DFT (PBEsol) predicts that the (001) surface of MnP-type NiSi in Pnma (11.0 Å film) has a surface energy σ of 2.13 J/m^2.